Calculated properties

At the transition-state theory on rev-vdW-DF2//r²SCAN+rVV10 level, the reaction O-[C3H9Si]* + HfCpCl3 → O-Hf(C5H5)Cl2* + [C3H9Si]Cl (HfCpCl3 = trichloro(cyclopentadienyl)hafnium) at a full inhibitor layer of (dimethylamino)trimethylsilane (bound by SiMe3(NMe2) + H* → SiC3H9* + C2H7N; 2.8 per nm²) on OH-terminated amorphous SiO2 (4.1 OH nm⁻²) (1.45 nm² cell, gas at 10 Pa) (remark: not checked against measurements; one patch of a glass that a learned potential made; the slab has a lower form; with estimated vibrations) shows a Arrhenius activation energy of the reaction from the adsorbed state (250 °C) of 1.93 eV, a log10 of the rate constant of the reaction from the adsorbed state in s⁻¹ (250 °C) of -7.2, a log10 of the reverse rate constant in s⁻¹ (250 °C) of 1.5 and a log10 of the reaction probability per collision (250 °C) of -21.4. According to transition-state theory on HSE06-D3(BJ)//r²SCAN+rVV10, the reaction [C4H11N]* + MoO2Cl2 → [C4H11N]·MoO2Cl2 at a full inhibitor layer of butylamine (bound by BuNH2 → C4H11N*; 1.7 per nm²) on non-crystalline Si3N4 with 4.3 surface NH2 and 4.3 surface NH per square nanometer (1.16 nm² cell, gas at 10 Pa) (remark: not checked against measurements; an unconfirmed saddle; its edge-sharing tetrahedra may be unusually reactive; one patch of a glass that a learned potential made; the slab has a lower form; with estimated vibrations) has a Arrhenius activation energy of the reaction from the adsorbed state (400 °C) of 0.79 eV, a log10 of the rate constant of the reaction from the adsorbed state in s⁻¹ (400 °C) of 7.3, a log10 of the reverse rate constant in s⁻¹ (400 °C) of 9.6 and a log10 of the reaction probability per collision (400 °C) of 0.0. At the transition-state theory on optB88-vdW//r²SCAN+rVV10 level, the reaction TaCl5 → TaCl4* + Cl* at a full inhibitor layer of (dimethylamino)trimethylsilane (bound by SiMe3(NMe2) → SiC5H14N* + ½ H2; 2.0 per nm²) on bare W(110) (1.48 nm² cell, gas at 10 Pa) (remark: not checked against measurements; from a constrained structure, not a true saddle; the inhibitors move aside, over an unknown barrier; the top may be a constrained point on the way into the layer; with estimated vibrations) shows a Arrhenius activation energy of the reaction from the adsorbed state (400 °C) of 0.32 eV, a log10 of the rate constant of the reaction from the adsorbed state in s⁻¹ (400 °C) of 11.2, a log10 of the reverse rate constant in s⁻¹ (400 °C) of -5.1 and a log10 of the reaction probability per collision (400 °C) of -1.5. According to transition-state theory on optB88-vdW//r²SCAN+rVV10, the reaction O-H* + WCl5 → O-WCl4* + HCl on OH-terminated amorphous Al2O3 (7.2 OH nm⁻²) (1.11 nm² cell, gas at 10 Pa) (remark: r2SCAN+rVV10 missed its lab check on sticking probabilities; a lower path may exist; includes a surface proton's move; one patch of a glass that a learned potential made; the adsorbed molecule has a nearly broken bond; the slab has a lower form; with estimated vibrations) has a Arrhenius activation energy of the reaction from the adsorbed state (250 °C) of 0.76 eV and a log10 of the rate constant of the reaction from the adsorbed state in s⁻¹ (250 °C) of 6.4. At the transition-state theory on optB88-vdW//r²SCAN+rVV10 level, the reaction HfCl4 → HfCl3* + Cl* at a full inhibitor layer of 1-hexyne (bound by BuCCH → C6H9* + ½ H2; 6.3 per nm²) on bare ruthenium(0001) (1.57 nm² cell, gas at 10 Pa) (remark: not checked against measurements; from a constrained structure, not a true saddle; the inhibitors move aside, over an unknown barrier; with estimated vibrations) shows a Arrhenius activation energy of the reaction from the adsorbed state (250 °C) of 6.49 eV, a log10 of the rate constant of the reaction from the adsorbed state in s⁻¹ (250 °C) of -50.5 and a log10 of the reaction probability per collision (250 °C) of -63.7.